Calculated properties

According to r²SCAN molecular dynamics, the recoil ejection of SO2 from the surface of monolayer of MoS2, then modified (S replaced by 2 O: 2.9 per nm²) (kick along the outward normal to the group SO2 as a whole with ligands that it shared with its neighbours, which has 1 S-O and 1 O-Mo bonds to the surface and whose S lies 0.87 Å below the highest atom, 1.40 nm² cell at 0 K, one trajectory after a recoil of 2.577 eV) (remark: may be off, as the trajectory didn't conserve energy well) has a peak restoring force on the SO<sub>2</sub> group of 1.88 eV/Å, a vertical displacement of SO<sub>2</sub> at maximum force of 0.590 angstrom, an angle between the SO<sub>2</sub> velocity and the surface normal at the moment of escape of 48 deg, an in-plane translational energy of SO<sub>2</sub> on leaving the surface of 0.44 eV, a rotation-vibration kinetic energy of the SO<sub>2</sub> fragment as it breaks free of the surface of 0.35 eV and a slab kinetic energy as SO<sub>2</sub> clears the surface of 0.96 eV.